DFT results

ordered Si₀.₃₇₅Ge₀.₆₂₅ (#8); PBEsol; cell volume per atom: 22 A^3/atom
MgTl₂SiTe₄ (#121); LDA; cell volume per atom: 29 A^3/atom
ZnCdHg₂Te₄ (#8); PBEsol; cell volume per atom: 33 A^3/atom
Nb4Cr3 (P6/mmm); r2SCAN; cell volume per atom: 15 A^3/atom
NaLi₂AsO₄ (#31); r2SCAN; cell volume per atom: 11 A^3/atom
ZnCdHg₆S₄Te₂Se₂ (#8); Stillinger-Weber (force field); cell volume per atom: 27 A^3/atom
MnFe3PtNi3 (P4mm); PBEsol; cell volume per atom: 12 A^3/atom
Ca₂AuGa (#38); PET-OMAD-S (machine-learned potential); cell volume per atom: 25 A^3/atom